{"formula": "the aqueous conversion of [Cu(SO4)(OH)(H2O)3]⁻ (square pyramidal, doublet, ligand bound by 1 sulfuryl O) to [Cu(SO4)(OH)(H2O)2]⁻ (square planar, doublet, ligand bound by 1 sulfuryl O)", "case": "balanced by liquid water; ligand, in any protonation state: sulfate", "xc": "r2SCAN-D4/SMD//B3LYP-D4 with no outer waters", "remark": "not checked against measurements", "standard Gibbs energy change at 25 °C [kJ/mol]": 7.2}
{"formula": "Pca2₁ ZrO2 with 6.25% Ti on the cation sites", "case": "(111)-oriented film at +2% epitaxial strain, biaxial, one Zr30Ti2O64 special quasirandom structure, uniform switching in which polar layers become spacers and vice versa", "xc": "HSE06 on r2SCAN+rVV10 geometries", "theoretical band gap (at the transition state) [eV]": 4.93}
{"formula": "Ge(111), with one H on each top Ge atom", "case": "etch step (*Ge)3GeH + H2O(g) + H2O(g) → (*Ge)2GeH(OH) + *GeH + H2O(g) (H2O breaking the Ge-Ge back bond, with a second H2O as the proton's relay), 1.25 nm² cell", "xc": "transition-state theory on r2SCAN+rVV10", "remark": "this method missed its lab check on barriers", "log10 of the rate constant of crossing the barrier in s⁻¹ (from the adsorbed state, 25 °C)": -30.6, "log10 of the rate constant of crossing the barrier in s⁻¹ (from the adsorbed state, 250 °C)": -13.4, "log10 of the rate constant of crossing the barrier in s⁻¹ (from the adsorbed state, 600 °C)": -4.3}
{"formula": "aqueous conversion of [Co(H2PO4)(H2O)5]²⁺ (octahedral, singlet, ligand bound by 1 phosphoryl O, protonated at phosphoryl O ×2) to [Co(H3PO4)(OH)(H2O)4]²⁺ (octahedral, quintet, ligand bound by 1 phosphoryl O, protonated at phosphoryl O ×3)", "case": "balanced by liquid water; ligand, in any protonation state: phosphate", "xc": "PBE0-D3(BJ)/SMD//B3LYP-D4 with no outer waters", "remark": "not checked against measurements", "standard Gibbs energy change at 25 °C [kJ/mol]": 2.8}
{"formula": "single O-for-Ni substitution 3.8 Å under the terminating Si plane of NiSi2(111)", "case": "O moves off-site on relaxation", "xc": "rev-vdW-DF2", "height of O above the clean surface's top atoms [Å]": -2.73, "displacement of O from the lattice site [Å]": 1.26, "distance from O to the nearest Si [Å]": 1.68, "Bader charge of O [e]": -1.63, "largest displacement of a host atom [Å]": 0.34}
{"formula": "thermal ALD of Mo on Mo(110) from Mo((CH3)3CN)2(N(CH3)2)2, then Si2H6", "case": "doses: 10 Pa for 2 s then 100 Pa for 10 s, with 5 s purges", "xc": "a mean-field microkinetic model on r2SCAN+rVV10//rev-vdW-DF2 (worse than guessing on published processes)", "remark": "this model missed its lab check; the model has no sink for the precursor's carbon, so any that stays limits growth; saturation is unsure, as dense layers rebuild the surface; no growth of Mo, with solid SiC favoured; that may be false, as this functional puts deposition too far uphill", "net Mo growth per cycle (200 °C) [atoms/nm²]": 0.00}
{"formula": "clean Cu(100)", "case": "ordered monolayer of the alkyne C14H26 (R-C≡CH → RCC* + ½ H2, R = dodecyl), packing density 3.94 molecules/nm², 1 per supercell", "xc": "r2SCAN+rVV10 on rev-vdW-DF2 geometries", "remark": "not checked against measurements", "reaction energy per molecule (from the uncoated surface and the gas, negative if favourable) [eV]": -2.40, "work function of the uncoated surface [eV]": 4.69}
{"formula": "4H-SiC", "sg": "#186", "case": "Bi substituting for C, 4H, hexagonal C site, charge state +1", "xc": "DFT-r2SCAN", "distance from Bi to Si (the 3 nearest Si) [Å]": 2.34, "stretching force constant between Bi and Si (the 3 nearest Si) [eV/Å²]": 18.0, "distance from Bi to Si (the 4th nearest Si) [Å]": 2.36, "stretching force constant between Bi and Si (the 4th nearest Si) [eV/Å²]": 16.8}